Simulation summary

Crystal, Case, Method, Remark, NQCC C_Q for ¹⁷O [MHz]
InGaZnO₄ in the amorphous phase, "O atom (bonded to 1 In, 1 Ga and 1 Zn; 3.32 Å from the defect) at interstitial H (charge -1; as a hydroxyl; nearest metals Zn at 2.4 Å, Ga at 2.5 Å, Ga at 2.5 Å, In at 2.7 Å and Zn at 3.2 Å)", LAK on r2SCAN geometries, "such values missed their lab check; a learned potential made the glass; metals trap two of the electrons, and in HSE06 such forms are almost never as stable as charge +1; includes a lasting rearrangement of the glass", 4.34
amorphous oxide of In and Ga in the atomic ratio 3:1, "O atom (bonded to 1 In and 2 Ga; to 2 In and 2 Ga without the defect; 2.85 Å from the defect) at interstitial H (charge -1; as H on metal; nearest metals Ga at 1.5 Å, In at 2.3 Å, In at 2.5 Å, In at 3.3 Å and Ga at 3.4 Å)", HSE06 on r2SCAN geometries, such values missed their lab check; a learned potential made the glass; usually not the lowest form at this charge; includes a lasting rearrangement of the glass, 4.86